DFT results

Formula; Functional; Remark; Result
Pm-3m KMgH3(110) on Fd-3m Si(110), fit 2; r²SCAN+rVV10; -; "work of separation 1.70 J/m^2; closest atomic contact across the interface 1.51 Å; dipole-induced potential shift at the interface -2.12 eV"
cubic InTe(110) deposited on hexagonal BaAgP(10-12), fit 4; r²SCAN+rVV10 with HSE06 band edges; this method failed a lab check: a barrier's change between two metals on one substrate; "φBn 0.698 eV; φBp 0.0366 eV"
cubic InP(110)/cubic Lu2Ti2O7(110) heterointerface; r²SCAN+rVV10 with HSE06 band edges; -; "VBO (film relative to the substrate) 2.73 eV; CBO (film relative to the substrate) -0.157 eV"
Pm-3m BaZrO3(100) on I-42d ZnSnAs2(100), fit 2; r²SCAN+rVV10 with HSE06 band edges; -; "VBO (film relative to the substrate) -2.38 eV; CBO (film relative to the substrate) 1.65 eV"